{"compound": "amorphous SiO2 with 4.1 OH per nm², carrying the product of O-H* + Ru(EtCp)(dmpd) → O-Ru(EtCp)* + Hdmpd", "system": "reaction Ru(EtCp)* + H2 → RuH* + EtCpH, simulation cell cross-section 1.45 nm²", "method": "r2SCAN+rVV10", "remark": "not checked against measurements; one patch of a glass that a learned potential made; the precursor's own reaction is doubtful; the reference surface isn't in its lowest form; the reference surface relaxed to a lower form; the saddle may be that of another motion; the slab has a lower form", "activation energy E_a referenced to the adsorbed state [eV]": 1.50, "transition-state energy referenced to the reactants at infinite separation [eV]": 1.08}
{"compound": "Si(001)-2x1:H", "system": "reaction Si2H6(g) + H* → SiH3* + SiH4(g) (exchange with a surface group; the molecule's Si atom gives one of its own H atoms to the leaving group, and takes the surface's) at a surface Si atom, periodic surface cell, 2.36 nm²", "method": "HSE06-D3(BJ)//r2SCAN+rVV10", "remark": "not checked against measurements", "E_a (relative to the adsorbed state) [eV]": 1.88, "apparent barrier referenced to separated reactants [eV]": 1.35, "E_b,rev referenced to the adsorbed products [eV]": 1.94, "energetic span of the reaction path, desorption included (largest rise from any state to a later one) [eV]": 1.88}
{"compound": "clean (111) facet of Cu", "system": "reaction imidazole → N2C3H3* + H* (by N-H scission), simulation cell cross-section 0.88 nm²", "method": "r2SCAN+rVV10", "remark": "this method missed its lab check on barriers", "activation energy E_a referenced to the adsorbed state [eV]": 1.26, "transition-state energy referenced to the reactants at infinite separation [eV]": 0.23}
{"compound": "amorphous Ta2O5 with 4.7 OH per nm²", "system": "reaction O-H* + Hf(MeCp)2Me2 → O-Hf(MeCp)2Me* + CH4 (Hf(MeCp)2Me2 = dimethylbis(methylcyclopentadienyl)hafnium), 1.27 nm² cell", "method": "rev-vdW-DF2//r2SCAN+rVV10", "remark": "r2SCAN+rVV10 missed its lab check on barriers; one patch of a glass that a learned potential made; the saddle covers only part of the step; the slab has a lower form", "activation energy E_a referenced to the adsorbed state [eV]": 0.35, "transition-state energy referenced to the reactants at infinite separation [eV]": -0.87}
{"compound": "hydroxylated α-Al2O3(0001) surface (15.3 bridging OH nm⁻²)", "system": "reaction O-H* + SiH2(NEt2)2 → O-SiH2(NEt2)* + HNEt2 (first ligand exchange), periodic surface cell, 1.37 nm²", "method": "ωB97M-V//r2SCAN+rVV10", "remark": "r2SCAN+rVV10 missed its lab check on barriers", "E_a (relative to the adsorbed state) [eV]": 0.77, "apparent barrier referenced to separated reactants [eV]": -0.09, "E_b,rev referenced to the adsorbed products [eV]": 1.39, "energetic span of the reaction path, desorption included (largest rise from any state to a later one) [eV]": 0.77}
{"compound": "otherwise clean Ge(001)-2×1, strained by −3.0% in its plane", "system": "reaction Cl* + H* → HCl(g) (recombinative desorption) at the two atoms of one dimer (Ge-Cl and Ge-H), 2.41 nm² cell", "method": "r2SCAN+rVV10", "remark": "this method missed its lab check on barriers", "activation barrier [eV]": 1.64, "E_b,rev referenced to the adsorbed products [eV]": 0.05, "energetic span of the reaction path, desorption included (largest rise from any state to a later one) [eV]": 1.91}
{"compound": "unpassivated Ir(111) surface", "system": "reaction C5H5* + H* → CpH (ligand's removal by adsorbed hydrogen; following CpH → C5H5* + H*), periodic surface cell, 1.02 nm²", "method": "r2SCAN+rVV10", "remark": "not checked against measurements", "activation barrier [eV]": 0.88, "E_b,rev referenced to the adsorbed products [eV]": 0.27, "energetic span of the reaction path, desorption included (largest rise from any state to a later one) [eV]": 2.95}
{"compound": "H-covered Si(001)-(2×1) whose reaction site has one As atom directly underneath", "system": "reaction H* + H* → H2(g) (recombinative desorption) at the two atoms of one dimer (Si-H and Si-H), periodic surface cell, 2.36 nm²", "method": "HSE06-D3(BJ)//r2SCAN+rVV10", "remark": "r2SCAN+rVV10 missed its lab check on barriers; its electronic state is in doubt", "activation barrier [eV]": 2.30, "E_b,rev referenced to the adsorbed products [eV]": 1.14}